{"formula": "tetragonal Pt4Si", "sg": "No. 129", "case": "(100) surface plane, 3.9 Å thick film", "xc": "DFT-r2SCAN", "⟨dNN⟩ [Å]": 2.436, "slab thickness between the outermost nuclei [Å]": 2.734, "minimum interatomic distance [Å]": 2.381}
{"formula": "orthorhombic Ge15Si", "sg": "No. 42", "xc": "DFT-PBEsol", "computed E_gap (HOMO-LUMO) [eV]": 0.125}